| formula | space group | method | Zr 4d orbital occupancy per atom | centroid of the occupied Zr 4d PDOS (E_F = 0) [eV] | Zn 3d orbital occupancy per atom | centroid of the occupied Zn 3d PDOS (E_F = 0) [eV] | N 2p orbital occupancy per atom | centroid of the occupied N 2p PDOS (E_F = 0) [eV] |
|---|---|---|---|---|---|---|---|---|
| NZnZr2 | R-3m, #166 | r2SCAN meta-GGA | 2.9 | -2.57 | 9.9 | -7.04 | 4.1 | -5.23 |